crystal, case, method, remark, activation barrier from the adsorbed state [eV], "transition-state level, with the zero of energy at the separated reactants [eV]"
amorphous HfO2 with 6.7 OH per nm², "reaction Hf(OiPr)4 → Hf(OiPr)3* + OiPr* (Hf(OiPr)4 = tetraisopropoxohafnium), 2.39 nm² cell", HSE06-D3(BJ)//r²SCAN+rVV10, r2SCAN+rVV10 missed its lab check on barriers; one patch of a glass that a learned potential made; other bonds change too; the saddle may be that of another motion, 1.56, -1.94